Simulation summary

- Mn-doped 3C-SiC (F-43m) with 3.12% of the Si sites substituted (1.5×10²¹ cm⁻³), periodic array of neutral dopants, at the undoped r2SCAN lattice, no spin-orbit coupling: r2SCAN (remark: not checked against measurements) mean energy of the majority-spin Mn d level in the valence band (above the valence band edge) -0.87 eV, bottom of the majority-spin Mn d level in the valence band (above the valence band edge) -1.47 eV, top of the majority-spin Mn d level in the valence band (above the valence band edge) -0.37 eV, filling of the majority-spin Mn d level in the valence band 100 %, share on Mn of the majority-spin Mn d level in the valence band 34 %